Simulation summary

When antisite disorder in VSi2 (P6222) (Bragg–Williams order parameter 0.76, with 1 for perfect order and 0 for complete disorder, initialized ferromagnetically) is calculated with r2SCAN on PBEsol geometries (remark: this functional tends to overestimate metals' moments), the mean size of an atom's magnetic moment is 0.02 μB and the largest size of an atom's magnetic moment is 0.82 μB.